amorphous In-Ga-Zn oxide (In:Ga:Zn = 4:1:1), Zn atom (bonded to 3 O; to 4 O without the defect; 1.69 Å from the defect) at an O vacancy (charge 0; the missing O was bonded to 2 In, 1 Ga and 1 Zn; nearest metals Zn at 1.7 Å, Ga at 1.7 Å, In at 2.4 Å, In at 2.4 Å and Ga at 3.3 Å) by r2SCAN (remark: such values missed their lab check; a learned potential made the glass; the sign means little, as η is near 1) -> C_Q (e²qQ/h) of ⁶⁷Zn 20.4 MHz, η (EFG) 0.95
the gas-phase dissociation LaCp2Br → LaCpBr + Cp by ωB97M-V//ωB97X-D3(BJ) (remark: not checked against measurements) -> bond dissociation energy at 0 K 4.52 eV
a shorted capacitor of polar (Pca21) HfO2 (001) between Ti-ended TiN(111) electrodes, 8 cation planes thick, rock-salt TiN strained to fit the film, abrupt single-domain model, polarization counted from cubic fluorite, with 1/2 O removed and 1/2 N added for each outermost cation at its top interface, polarized toward the top interface, planes counted from the interface that the polarization points away from by r2SCAN+rVV10 (remark: not checked against measurements) -> mean Bader charge per cation in cation plane 1 2.15 e, mean Bader charge per cation in cation plane 2 2.65 e, mean Bader charge per cation in cation plane 3 2.66 e, mean Bader charge per cation in cation plane 4 2.66 e, mean Bader charge per cation in cation plane 5 2.66 e, mean Bader charge per cation in cation plane 6 2.65 e
Hf-decorated bcc Mo Σ3(110) twist GB, Mo substitutional site, 1.2 Å off the boundary plane, 1 solute/0.84 nm² by r2SCAN (remark: this method missed its lab check) -> solute segregation energy, referenced to a substitutional site in bulk Mo (negative values favour segregation) 0.14 eV
H3PO4-mediated Sc–N bond scission in the ScN model cluster Sc(OH)F(H2O)-NHSc(OH)2(H2O) in water, 3 additional explicit waters, etchant concentration 1 mol/L, via initial coordination of the entering group to the metal by ωB97M-V/C-PCM//B3LYP-D4 (remark: this method missed its lab check; the change with temperature is unreliable; the metal has fewer neighbors than in many solids, so may react far more easily than its film; the metal may hold too few waters; ωB97M-V's barriers on metals are below measured ones; forms with a further bridge, which can be much lower, were left out) -> log10 of the Eyring rate constant per bond (s⁻¹) at 80 °C and 1 M etchant 4.6, log10 of the Eyring rate constant per bond (s⁻¹) at 160 °C and 1 M etchant 6.1
α-BeO, vacancy-mediated sulfur diffusion on the oxygen sublattice, path: the lowest for long-range travel within one plane, charge +2 by PBEsol (remark: not checked against measurements) -> Em 2.39 eV
amorphous indium gallium zinc oxide with an atomic ratio of In:Ga:Zn = 1:3:2, In atom (with a share of the trapped electrons; neighbours O at 2.20, 2.23, 2.25 and 2.27 Å; nearest metal Ga at 2.69 Å; 4.38 Å from the defect) at interstitial H (charge -1; as a hydroxyl; nearest metals Ga at 2.4 Å, Ga at 2.7 Å, Ga at 2.7 Å, Zn at 2.7 Å and Zn at 2.7 Å) by LAK on r2SCAN geometries (remark: such values missed their lab check, which had only other elements; a learned potential made the glass; metals trap two of the electrons, and in HSE06 such forms are almost never as stable as charge +1; includes a lasting rearrangement of the glass) -> ¹¹⁵In NQCC (C_Q) -218 MHz, η (EFG) 0.71
CrSi2 (P6_222), C40 phase, under uniaxial tensile stress along [2-1-10] by r2SCAN -> lateral strain ε_lat normal to the plane containing the load axis and [0001] at 15% longitudinal tensile strain -0.2 %, lateral strain ε_lat normal to the plane containing the load axis and [0001] at 17.5% longitudinal tensile strain -0.1 %, lateral strain ε_lat normal to the plane containing the load axis and [0001] at 20% longitudinal tensile strain 0.1 %, lateral strain ε_lat normal to the plane containing the load axis and [0001] at 22.5% longitudinal tensile strain 0.5 %